Simulation summary

* intermetallic Zr4Nb4Mo (I4/mmm): PBEsol+DMFT max. long-lived d moment (PM state) 0.153 μB, largest instantaneous d-shell magnetic moment 1.758 μB, quasiparticle mass enhancement 1.074
* intermetallic La6Co2Pd (P-31c): PBEsol+DMFT max. long-lived d moment (PM state) 0.028 μB, largest instantaneous d-shell magnetic moment 1.385 μB, quasiparticle mass enhancement 1.021
* intermetallic Fe2Co4AlZn (P4/nmm): PBEsol+DMFT max. long-lived d moment (PM state) 2.513 μB, largest instantaneous d-shell magnetic moment 2.736 μB
* Cu2CrGeSe4 (I-42m), +3% biaxial strain in the (001) plane, other dimensions held: PBEsol+DMFT max. long-lived d moment (PM state) 4.389 μB, largest instantaneous d-shell magnetic moment 4.466 μB
* intermetallic MnCo5 (Cmmm): PBEsol+DMFT max. long-lived d moment (PM state) 2.291 μB, largest instantaneous d-shell magnetic moment 2.908 μB
* SrCaNi4F12 (strontium calcium nickel fluoride) (C2/m), +2% biaxial strain in the (001) plane: PBEsol+DMFT max. long-lived d moment (PM state) 1.935 μB, largest instantaneous d-shell magnetic moment 1.951 μB
* intermetallic Co2Ir3NiAl6 (Pm): PBEsol+DMFT max. long-lived d moment (PM state) 0.321 μB, largest instantaneous d-shell magnetic moment 1.349 μB, quasiparticle mass enhancement 1.428
* WVS2Se2 (P-6m2): PBEsol+DMFT max. long-lived d moment (PM state) 0.536 μB, largest instantaneous d-shell magnetic moment 1.830 μB, quasiparticle mass enhancement 1.475